Q: What does HSE06 on r²SCAN geometries give for an O atom (bonded to 1 Ga and 2 Zn; 2.98 Å from the defect) at an O vacancy holding one H (charge -1; as H on metal; the missing O was bonded to 2 Ga and 1 Zn; nearest metals Ga at 1.7 Å, Ga at 1.8 Å, Zn at 3.1 Å, Zn at 3.3 Å and In at 3.4 Å) in amorphous InGaZnO4 of low density (5.24 g/cm³) (remark: such values missed their lab check; a learned potential made the glass; metals trap two of the electrons, and in HSE06 such forms are almost never as stable as charge +1)?
A: The NQCC C_Q for ¹⁷O is 4.74 MHz.